## C10H6Cl2N2S2 (P-1), at p = 2 GPa
LDA results
conduction-band effective mass: 0.85 mₑ

## Ge2 Pt1 Ti1 (Pmc21)
optB88-vdW results
calculated VBM–CBM gap: 0.00 eV